Calculated properties

The etch step CH3Cl(g) → CH3 (on 1 P) + Cl (on 1 Ga) (CH3Cl breaking its C-Cl bond) on bare GaP(110) (1.25 nm² cell) was studied in r2SCAN+rVV10, where its Cl-C distance at the transition state (a bond that the reaction breaks) equals 2.14 Å and its lower bound on the transition state's imaginary frequency equals 429 cm-1.